DFT results

crystal; symmetry; case; functional; remark; energy of the lowest plasmon for the best-conducting or the mean polarisation [eV]
Ga6Rh4Sr; P-6m2, hexagonal; -; r2SCAN, for the best-conducting or the mean polarisation; -; 14.50
Li6NiZn2Si3; Imm2; wavelength: 555, thickness: 10; PBEsol, for the best-conducting or the mean polarisation; -; 1.69
Y5Se4; I4/m; wavelength: 633, thickness: 10; PBEsol, for the best-conducting or the mean polarisation; -; 15.08
SnCdMgLi; F-43m, cubic; wavelength: 250, thickness: 10; PBEsol, for the best-conducting or the mean polarisation; above a zero of ε1 at 0.71 eV that is too damped to count; 10.93
Au2GaAl3; P-4m2; wavelength: 633, thickness: 10; PBEsol, for the best-conducting or the mean polarisation; above a zero of ε1 at 1.96 eV that is too damped to count; 15.69
ZrThN2; R-3m, rhombohedral; -; r2SCAN+rVV10, for the best-conducting or the mean polarisation; -; 2.73
Hg2Cs; Imma, orthorhombic; -; r2SCAN, for the best-conducting or the mean polarisation; above a zero of ε1 at 1.75 eV that is too damped to count; 6.22
HgAuMg4; Pmc2_1, orthorhombic; -; r2SCAN, for the best-conducting or the mean polarisation; -; 10.57
Rh4LuCa; F-43m, cubic; wavelength: 633, thickness: 10; PBEsol, for the best-conducting or the mean polarisation; -; 9.74
Tl3Sr; I4/mmm, tetragonal; -; r2SCAN, for the best-conducting or the mean polarisation; -; 9.95
LuBaTe2; R-3m, rhombohedral; -; r2SCAN+rVV10, for the best-conducting or the mean polarisation; -; 11.64
1T-TiTe2; P-3m1; -; r2SCAN+rVV10, for the best-conducting or the mean polarisation; -; 17.73
Hg3Li2Na3; P6_3/mcm, hexagonal; -; r2SCAN, for the best-conducting or the mean polarisation; -; 7.09
GaNiSrNa; Cmcm, orthorhombic; -; r2SCAN, for the best-conducting or the mean polarisation; -; 5.49
GaZnCa; Imm2, orthorhombic; -; r2SCAN, for the best-conducting or the mean polarisation; -; 12.85
MnIrGa; I-4m2; -; r2SCAN, for the best-conducting or the mean polarisation; above a zero of ε1 at 0.39 eV that is too damped to count; 16.07
Pt2TiMg; Fm-3m, cubic; wavelength: 633, thickness: 10; PBEsol, for the best-conducting or the mean polarisation; above a zero of ε1 at 1.96 eV that is too damped to count; 15.70
Sn3YSb4; Pm-3m, cubic; wavelength: 532, thickness: 10; PBE, for the best-conducting or the mean polarisation; -; 14.16
MgTh2Si2; P4/mbm, tetragonal; wavelength: 633, thickness: 10; PBEsol, for the best-conducting or the mean polarisation; above a zero of ε1 at 1.10 eV that is too damped to count; 14.26
InTlCa; P6_3mc, hexagonal; -; r2SCAN, for the best-conducting or the mean polarisation; above a zero of ε1 at 0.42 eV that is too damped to count; 11.13
SnCd6Ta2C; R-3m, rhombohedral; wavelength: 532, thickness: 10; PBEsol, for the best-conducting or the mean polarisation; -; 11.31
TcNaO3; Pm-3m, cubic; wavelength: 633, thickness: 20; PBEsol, for the best-conducting or the mean polarisation; -; 2.17
NiAs-type ScTe; P6_3/mmc, hexagonal; -; r2SCAN, for the best-conducting or the mean polarisation; -; 1.99
PtPdSc2; Amm2, orthorhombic; -; r2SCAN, for the best-conducting or the mean polarisation; above a zero of ε1 at 1.59 eV that is too damped to count; 11.48